Computed values

Compound	Symmetry	Case	Theory	Result
Sc₂ZrZnCu₂Al₃	#38	-	DFT-PBEsol	lowest optical phonon at the zone centre (negative if imaginary) 114.9 cm⁻¹; electron-phonon coupling constant λ 0.540; electrons' mean free path at 300 K 2.615 nm
intermetallic Ca₂Rh₃Ni	#166	-	DFT (r2SCAN)	lowest optical phonon at the zone centre (negative if imaginary) 102.8 cm⁻¹
V₄GaSiN₂	#187	-	DFT-PBEsol	lowest optical phonon at the zone centre (negative if imaginary) 110.1 cm⁻¹; resistivity from phonons at 300 K (in the basal plane) 32.66 μΩ cm; resistivity from phonons at 300 K (along c) 165.9 μΩ cm; electron-phonon coupling constant λ 0.788; electrons' mean free path at 300 K 2.034 nm
hafnium tantalum niobium carbide (Hf₂TaNbC₄)	#10	-	DFT-PBEsol	lowest optical phonon at the zone centre (negative if imaginary) 127.9 cm⁻¹; electron-phonon coupling constant λ 0.527; electrons' mean free path at 300 K 6.444 nm
Lu₂OSeF₂	#166	biaxial ε∥ = -2%, (112̄0) plane	DFT (r2SCAN)	lowest optical phonon at the zone centre (negative if imaginary) 55.23 cm⁻¹; mean electronic relative permittivity 4.637; long-wavelength refractive index (mean over directions) 2.153
potassium tantalum bismuth oxide (K₂TaBiO₆)	#225	-	DFT (LDA)	lowest optical phonon at the zone centre (negative if imaginary) -58.69 cm⁻¹
barium niobium oxide (BaNb₂O₆)	#12	-	SevenNet-l3i5 (machine-learned potential)	lowest optical phonon at the zone centre (negative if imaginary) 79.99 cm⁻¹
intermetallic Ti₄Cr	#87	biaxial ε∥ = +1.5%, (001) plane	CHGNet 0.3.0 (machine-learned potential)	lowest optical phonon at the zone centre (negative if imaginary) 98.13 cm⁻¹
magnesium mercury zinc sulfide (MgHgZn₂S₄)	#160	biaxial ε∥ = -2.4%, (0001) plane	DFT-PBEsol	lowest optical phonon at the zone centre (negative if imaginary) 29.59 cm⁻¹
CdZn₃Se₂Te₂	#160	uniaxially strained by +0.75% along [112̄0]	DFT (r2SCAN)	lowest optical phonon at the zone centre (negative if imaginary) 28.41 cm⁻¹
potassium bismuth telluride (KBiTe₂)	#166	-	DFT (r2SCAN)	lowest optical phonon at the zone centre (negative if imaginary) 59.53 cm⁻¹; mean lattice thermal conductivity at 300 K 1.565 W/(m K); lattice thermal conductivity across the c axis at 300 K 1.796 W/(m K); lattice thermal conductivity along the c axis at 300 K 1.103 W/(m K); mean lattice thermal conductivity at 300 K with a single isotope of each element 1.574 W/(m K)
MgTlO6I	P312	at 8 GPa	hybrid DFT (HSE06)	lowest optical phonon at the zone centre (negative if imaginary) 98.93 cm⁻¹
A15 Cr₃Pt	#223	6 GPa	PET-MAD-S 1.6 (machine-learned potential)	lowest optical phonon at the zone centre (negative if imaginary) 36.64 cm⁻¹
intermetallic ZrAg₃	#194	-	PET-MAD-S 1.6 (machine-learned potential)	lowest optical phonon at the zone centre (negative if imaginary) 33.25 cm⁻¹
Cd3Pt4Hg	I4/mmm	-	hybrid DFT (HSE06)	lowest optical phonon at the zone centre (negative if imaginary) 70.31 cm⁻¹
lanthanum titanium oxide (LaTiO)	#129	-	MACE-MPA-0 (machine-learned potential)	lowest optical phonon at the zone centre (negative if imaginary) 77.95 cm⁻¹
intermetallic Ti₃W₅	#229	-	PET-MAD-S 1.6 (machine-learned potential)	lowest optical phonon at the zone centre (negative if imaginary) 120.2 cm⁻¹
magnesium cadmium zinc oxide (MgCdZn₂O₄)	#25	-	r²SCAN+rVV10	lowest optical phonon at the zone centre (negative if imaginary) 71.75 cm⁻¹
intermetallic Ni₃InSn₂	#191	biaxial ε∥ = -1.5%, (0001) plane	PET-OMat-S (machine-learned potential)	lowest optical phonon at the zone centre (negative if imaginary) 83.22 cm⁻¹
PSeCl	#156	keeping the AsSeCl lattice	PET-OMat-S+D3(BJ) (machine-learned potential)	lowest optical phonon at the zone centre (negative if imaginary) 49.82 cm⁻¹
magnesium indium selenide (Mg₂In₂Se₅)	#164	-	PET-MAD-S 1.6+D3(BJ) (machine-learned potential)	lowest optical phonon at the zone centre (negative if imaginary) 26.11 cm⁻¹; mean lattice thermal conductivity at 300 K 4.136 W/(m K); lattice thermal conductivity across the c axis at 300 K 5.554 W/(m K); lattice thermal conductivity along the c axis at 300 K 1.300 W/(m K); mean lattice thermal conductivity at 300 K with a single isotope of each element 4.199 W/(m K)
Ag₂HgGeS₂Se₂	#42	-	DFT-PBEsol	lowest optical phonon at the zone centre (negative if imaginary) 16.63 cm⁻¹
Al2In3Ga3N8	P3m1	-	DFT-PBEsol	lowest optical phonon at the zone centre (negative if imaginary) 46.07 cm⁻¹; mean lattice thermal conductivity at 300 K 52.37 W/(m K); lattice thermal conductivity across the c axis at 300 K 67.92 W/(m K); lattice thermal conductivity along the c axis at 300 K 21.27 W/(m K); mean lattice thermal conductivity at 300 K with a single isotope of each element 54.84 W/(m K)
SrLi₂SiTe₄	#121	-	PBEsol+D3(BJ)	lowest optical phonon at the zone centre (negative if imaginary) 44.99 cm⁻¹